| Compound | Space group | Case | Functional | Remark | Result |
|---|---|---|---|---|---|
| Al3Ni | Pnma | 0.2 at.% excess Ni | PBEsol + dilute-defect thermodynamics | the same calculation in r2SCAN missed its lab check on diffusion in compounds; a lower path may exist | Q_eff ∥ b (300 °C, Al antisite-vacancy pair, formation + migration) 6.62 eV; Q_eff ∥ b (300 °C, Ni antisite-vacancy pair, formation + migration) 2.27 eV |
| NbSi2 | P6222 | B on Si's site | DFT-PBEsol | not checked against measurements | relative formation energy of B (most stable site = 0) under extreme Nb-rich conditions, at which a native defect forms at no energy cost 0.00 eV; relative formation energy of B (most stable site = 0) under extreme Si-rich conditions, at which a native defect forms at no energy cost 1.58 eV; relative formation energy of B (most stable site = 0) at chemical potentials midway between the two limits 0.49 eV |
| clean Rh(111) | - | intact adsorbed OH, coverage 1.01 per nm² | r2SCAN on r2SCAN+rVV10 geometries | - | electron work function (EWF) with adsorbate 4.70 eV |
| bare Mo(110) | - | reaction MoCl5 → MoCl4* + Cl* at a full inhibitor layer of butanal (bound by butanal → C4H7O* + ½ H2; 5.9 per nm²), less one molecule per cell,, 1.54 nm² cell | rev-vdW-DF2//r2SCAN+rVV10 | not checked against measurements; other bonds change too; the inhibitors move aside, over an unknown barrier | ΔE_rxn (separated reactants → adsorbed products) -2.04 eV |
| a-InGaZnO₄ (cooling rate 3 K/ps) | - | Zn atom (bonded to 4 O; 3.81 Å from the defect) at an O vacancy holding one H (charge +1; as H on metal; the missing O was bonded to 1 In and 2 Ga; nearest metals Ga at 1.5 Å, Ga at 2.0 Å, In at 2.5 Å, In at 3.2 Å and Ga at 3.6 Å) | LAK on r2SCAN geometries | such values missed their lab check; a learned potential made the glass; includes a lasting rearrangement of the glass; the sign means little, as η is near 1 | QCC C_Q for Zn-67 22.5 MHz |
| alpha-quartz SiO₂ | P3₂21 | Sn_Si–C_Si complex, charge 0, C1 symmetry, local vibrational mode: the 5th highest of 5, mostly of atoms other than the defect's C, in a phonon gap | DFT-r2SCAN | its lab check passed, but had no case like this; the structure may be metastable in r2SCAN; may lie within the host's longitudinal optical band | harmonic vibrational frequency shift on substituting ¹³C for the defect's ¹²C -2.3 cm⁻¹ |
| Si(nPr)Cl3 adsorbed on bare Ru(0001) | - | coverage 0.99 per nm², intact | vdW-DF2 | the same calculation in r2SCAN+rVV10 missed its lab check; at best metastable, as a reacted form is lower in r2SCAN+rVV10 | E_ads (negative for stable adsorption) -0.59 eV |
| a-Al₂O₃ slab with 7.2 surface OH per nm² | - | reaction O-H* + GeCl4 → O-GeCl3* + HCl, 1.11 nm² cell, gas at 10 Pa | transition-state theory on r2SCAN+rVV10 | this method missed its lab check on sticking probabilities; includes a surface proton's move; one patch of a glass that a learned potential made; the slab has a lower form | Arrhenius Ea of the reaction from the adsorbed state at 250 °C 0.20 eV; log10 of the frequency factor for reaction of the adsorbed molecule in s⁻¹ at 250 °C 12.5; log10 of the forward rate constant from the adsorbed state (s⁻¹) at 250 °C 10.6 |
| orthorhombic Ru₅Si₃ | Pbam | - | rev-vdW-DF2 | - | phonon cutoff frequency ν_max, excluding LO–TO splitting 412 cm⁻¹; zero-point vibrational energy (ZPVE) 0.041 eV atom⁻¹; phonon entropy at 298 K per mole of formula units 219.5 J/(mol K) |
| BHN(CH₃)₂ on W(110) | - | - | rev-vdW-DF2 | - | shortest B-W distance (adsorbate B, surface W) 2.16 angstrom; shortest H-W distance (adsorbate H, surface W) 1.94 angstrom; shortest N-W distance (adsorbate N, surface W) 2.36 angstrom; adsorbate B–H bond length 1.30 angstrom; adsorbate B–N bond length 1.48 angstrom; adsorbate N–C bond length 1.48 angstrom |
| coherent, periodic (110) multilayer of perovskite-phase SrTiO₃ and CaTiO₃ | - | 1 and 1 cation planes in turn, stress-free | DFT (LDA) | not checked against measurements | E − 0.5 E(perovskite SrTiO₃) − 0.5 E(perovskite CaTiO₃) 45.7 meV per formula unit |
| amorphous SiC:H dielectric whose H atomic fraction is 42% (represented by Si₄₀C₄₄H₆₀) | - | one HF molecule | transition-state theory on PBE0-D3(BJ) on r2SCAN+rVV10 geometries | not checked against measurements; the glass is a bond-switching model; may hold only below about 10^4 Pa; uncertain by an order of magnitude or more; a real film may be far more permeable | log10 permeability in mol/(m s Pa) at 25 °C (dilute-gas limit, median of 5 cells) -28.2 |
| the aqueous cleavage of the Si-Cl bond of SiH(SiH3)2-Cl (a cluster model of silicon after a halogen's etch) by HF | - | 3 further explicit waters, etchant at 1 mol/L, associative path | DLPNO-CCSD(T)/CBS//B3LYP-D4 plus ωB97M-V/SMD solvation | this method missed its lab check; in ωB97M-V/SMD it lies below a neighboring minimum, so is no barrier from that side | G_rel of transition state 2 (H transfer and Si–Cl bond rupture, 25 °C, zero at the isolated reactants) 12.4 kJ mol⁻¹ |
| gas-phase dissociative electron attachment e⁻ + BMeCl → BCl⁻ + CH3 | - | - | CCSD(T)//ωB97X-D3(BJ) | not checked against measurements | reaction threshold energy from thermochemistry at 0 K 2.73 eV |
| hexagonal La₂O₃ | P-3m1 | Vac_O, in its lowest form at each charge | DFT-HSE06 | its two charges lie on unlike sites or axes; not checked against measurements | transition level ε(2+/+) measured from the VBM 3.68 eV; pressure coefficient of ε(+2/+1) − EV 6 meV/GPa; pressure dependence of the (+2/+1) level depth below EC, d(EC − ET)/dP -1 meV/GPa |
| stack of 4 WSe₂ monolayers arranged as AbA CaC AcA CaC | - | sites lettered from the bottom, anions in capitals | optB86b-vdW | not checked against measurements | lattice constant (fixed at the monolayer value) 3.297 angstrom; binding energy per interface between layers 25.19 meV/Å²; electrostatic potential difference (vacuum above minus vacuum below) 50.5 mV; 2D electric polarization along the upward surface normal 0.447 pC/m |
| orthorhombic Ni₂Si | Pnma | Cl_Ni, the 4c Ni site whose nearest neighbor is Si at 2.32 Å | DFT-PBEsol | not checked against measurements | relative formation energy of Cl (most stable site = 0) under extreme Ni-rich conditions, at which a native defect forms at no energy cost 2.55 eV; relative formation energy of Cl (most stable site = 0) under extreme Si-rich conditions, at which a native defect forms at no energy cost 0.00 eV; relative formation energy of Cl (most stable site = 0) at chemical potentials midway between the two limits 0.91 eV |
| diamond cubic Si | Fd-3m | C on Si's site next to a vacancy of Si, net spin 0 μB at charge 0 and 1 μB at charge -1 | DD-r2SCAN + one-dimensional multiphonon theory with HSE06 coupling | the spin is unsure; may be a broken-symmetry spin state; from an extrapolated curve; such values missed their lab check badly, and real capture can be far faster | σn (direct multiphonon, 300 K, q = 0) 6.2e-19 cm² |
| amorphous Ga-Zn oxide (Ga:Zn = 1:2) | - | O atom (neighbours Ga at 1.82 Å (which has 3 O), Zn at 1.95 Å (5 O), Zn at 1.96 Å (4 O); 3.78 Å from the defect) at interstitial H (charge 0; as a hydroxyl; nearest metals Ga at 2.4 Å, Zn at 2.5 Å, Ga at 2.6 Å, Zn at 2.7 Å and Zn at 2.8 Å) | LAK on r2SCAN geometries | a learned potential made the glass; this form is never the stable one in HSE06 | spin-up minus spin-down s-electron count in the atomic PAW sphere 0.008 electrons; p-orbital spin population in the atom's PAW sphere 0.071 electrons |
| (NH₂ + H)/AlN(10-10) at a coverage of one NH₂ on each surface Al and one H on each surface N | - | reaction NH2* + H2S → SH* + NH3 (surface group's replacement), 0.93 nm² cell | HSE06-D3(BJ)//r2SCAN+rVV10 | not checked against measurements | pre-reaction adsorption energy (negative = energetically favorable) -0.40 eV; reaction energy from separated reactants to separated products -0.33 eV; overall reaction energy at the most favourable site found (isolated reactants → isolated products) -0.50 eV; pre-desorption reaction energy E_rxn (vs. separated reactants) -0.73 eV; energy required to desorb the gaseous product 0.40 eV |
| monoclinic ZrO2 | P21/c | Os on Zr's site, net spin 1 μB at charge -1 and 0 μB at charge -2 | HISS | the host also self-traps holes; such values missed their lab check | vertical luminescence energy for valence-band hole capture, initial defect charge -2 4.00 eV |
| gas-phase dissociation BF3(OMe2) → BF2(OMe2) + F | - | - | r2SCAN-D4//ωB97X-D3(BJ) | not checked against measurements | bond dissociation energy (BDE) at 0 K 7.22 eV |
| dissociation step *CNH₂ → *NH₂ + *C on the (111) facet of Ir | - | - | RPBE//rev-vdW-DF2 | - | reaction barrier measured from the adsorbed reactant 1.91 eV |
| trigonally bonded (sp²) a-BN | - | one NH3 molecule | r2SCAN+rVV10 | not checked against measurements; the glass is a bond-switching model; for the intact gas, which may also react with the glass; in some cells counted from a lower form of the glass | dissolution energy at the most favourable site (referenced to the free gas, negative for binding, 5-cell median) -1.56 eV; median solution energy over 5 cells with zero-point correction (most favourable site in each, relative to the free gas, negative if bound) -1.38 eV |